Calculated properties

gas-phase reaction CF2CCHC(CF2)OH → CF2CCHC(CF2)O + H by a collision-limit estimate on ωB97M(2)//PBE0-D3(BJ) with Lindemann falloff (remark: not checked against measurements) => log10 of an upper bound on the rate constant in s⁻¹ (300 °C, in 100 Pa of N2) -14.1